Crystal	Space group	System	Functional	Remark	Result
NiAs-type magnesium sulphide	-	-	MACE-MPA-0 (machine-learned potential)	-	total energy with respect to the NaCl-type structure 27.69 meV atom⁻¹
TaHf₃S₃Se₅	-	isolated sheet, biaxially strained in plane by +2%	LDA	-	electron work function 5.3 eV
ZrGeO4	Pmn21	+3% biaxial strain in the (100) plane, other dimensions held	r²SCAN	doubtful	strain energy per atom 26.82 meV atom⁻¹
ordered Ge₀.₅Si₂.₅N₄	I4̄	uniaxially strained by -0.75% along [110]	GFN1-xTB (tight binding)	-	V/N 11 Å³ per atom